Within r²SCAN, MoPd$_2$ [P6$_3$/mmc, hexagonal] is found to have a bulk modulus of 210 GPa.

Co$_3$Sn$_6$RuTe$_6$ [R-3, rhombohedral] was studied in r²SCAN, where its bulk modulus equals 80 GPa.

Within r²SCAN, TaNbB$_2$ [Pmn2$_1$, orthorhombic] is found to have a bulk modulus of 287 GPa.

AgCu$_4$ZnO$_8$ [Cm, monoclinic] was studied in r²SCAN, where its bulk modulus equals 170 GPa.

Sc4Ta2B6N3 [P-3m1] was studied in r²SCAN, where its bulk modulus equals 242 GPa.

Sc$_4$InSe$_6$ [Cmcm, orthorhombic] was studied in r²SCAN, where its bulk modulus equals 52 GPa.

ScHf$_6$TiN$_{10}$ [P-1, triclinic] was studied in r²SCAN, where its bulk modulus equals 198 GPa.

Within r2SCAN+rVV10, Ru2TeS3 [R3] is found to have a bulk modulus of 162 GPa.

Co$_2$RuAl$_3$ [P-3m1, trigonal] was studied in r²SCAN, where its bulk modulus equals 205 GPa.

Experiment gives AgI (F-43m) a bulk modulus of 24.3 GPa (cubic ZnS type, mean cation polyhedral modulus, equals crystal's by symmetry). zinc-blende AgI was studied in r2SCAN+rVV10, where its bulk modulus equals 32 GPa.

Within r²SCAN, HfZr2GeO8 [I-42m] is found to have a bulk modulus of 224 GPa.

Within r²SCAN, Nd$_2$PmPa$_3$O$_{12}$ [Fddd, orthorhombic] is found to have a bulk modulus of 204 GPa.